rev-vdW-DF2 predicts that the band of the rock of CH3 bonded to C (mixed with the C-C stretch of CH3 bonded to C; 2 modes per cell) at the reacting site before the step O-H* + O-Ru(EtCp)* → (O)2Ru* + EtCpH (earlier: Ru(EtCp)(dmpd) binds at O-H and loses dmpd as Hdmpd; dmpd = 2,4-dimethylpentadienyl) on amorphous SiO$_{2}$ with a surface OH density of 4.1 nm⁻² (A$_{cell}$ = 1.5 nm²) (remark: not checked against measurements; one small patch, and a learned potential made the glass) has a per-cell infrared absorption intensity for light polarized normal to the surface of 1.5 km/mol.
PBEsol gives the band of the antisymmetric deformation of GeH3 bonded to Ge (2 modes per cell) at the reacting site after the step GeH4(g) + Cl* → GeH3* + HCl(g) (at a surface Ge atom next to Si) on Cl-terminated Si(001)-(2×1) (A$_{cell}$ = 2.4 nm²) (remark: not checked against measurements; the product may have lower forms) a per-cell infrared absorption intensity for light polarized normal to the surface of 0.2 km/mol.
r2SCAN+rVV10 gives the band of the antisymmetric Hf-N stretch of NH2 bonded to Hf (mixed with the rock of NH2 bonded to Hf; the lower in wavenumber of 2 such; one mode per cell) at the reacting site after the step N-H* + N-Hf(NH2)3* → (N)2Hf(NH2)2* + NH3 (earlier: HfCl4 binds at N-H and loses Cl as HCl, then NH3 replaces the grafted group's Cl with NH2, releasing HCl (three times)) on β-phase Si$_{3}$N$_{4}$ (0001) surface with areal densities of 6.0 NH$_{2}$/nm² and 6.0 NH/nm² (A$_{cell}$ = 1.5 nm²) (remark: not checked against measurements; the product may have lower forms) a per-cell infrared absorption intensity for light polarized normal to the surface of 8.0 km/mol.
r2SCAN+rVV10 predicts that the band of the bend of OH bonded to Ga and In (the lower in wavenumber of 2 such; one mode per cell) at the reacting site after the step O-Si(SiCl3)Cl2* + H2O → O-Si(SiCl3)Cl(OH)* + HCl (earlier: Si2Cl6 binds at O-H and loses Cl as HCl; SiCl3 = trichlorosilyl) on amorphous InGaZnO$_{4}$ with a surface OH density of 6.9 nm⁻² (A$_{cell}$ = 1.2 nm²) (remark: not checked against measurements; one small patch, and a learned potential made the glass; the product may have lower forms) has a per-cell infrared absorption intensity for light polarized normal to the surface of 43 km/mol.
PBEsol gives the band of the in-plane vibration of H bonded to three Mo (the lower in wavenumber of 2 such; one mode per cell) at the reacting site after the step aniline → NHPh* + H* (aniline dissociates at a bond to H) on bare Mo(110) (1.1 nm² cell) (remark: not checked against measurements; the product may have lower forms) a per-cell infrared absorption intensity for light polarized normal to the surface of 1.5 km/mol.
PBEsol predicts that the band of the scissor of NH2 bonded to two Hf (3 modes per cell) at the reacting site before the step N-H* + HfCl4 → N-HfCl3* + HCl on aminated monoclinic-phase HfO$_{2}$(001) surface with 3.8 nm⁻² bridging NH$_{2}$ plus 3.8 nm⁻² bridging OH (A$_{cell}$ = 1.1 nm²) (remark: not checked against measurements) has a per-cell infrared absorption intensity for light polarized normal to the surface of 67 km/mol.
r2SCAN+rVV10 predicts that the band of the C-H stretch of CH2 bonded to C and two Ru (the lower in wavenumber of 2 such; one mode per cell) at the reacting site after the step ZnEt2 → ZnEt* + Et* on Ru(0001), with a quarter layer of O in hcp hollows (2×2) (1.0 nm² cell) (remark: not checked against measurements; the product may have lower forms) has a per-cell infrared absorption intensity for light polarized normal to the surface of 2.5 km/mol.
r2SCAN+rVV10 predicts that the band of the bend of OH bonded to two Al (the highest in wavenumber of 3 such; one mode per cell) at the reacting site after the step O-SiMe3* + TiCl4 → O-TiCl3* + SiMe3Cl (earlier: SiMe3(NMe2) binds at O-H and loses NMe2 as HNMe2) on hydroxylated (0001) surface of α-Al$_{2}$O$_{3}$ at a bridging OH coverage of 15.3 nm⁻² (A$_{cell}$ = 1.4 nm²) (remark: not checked against measurements; the product may have lower forms) has a per-cell infrared absorption intensity for light polarized normal to the surface of 31 km/mol.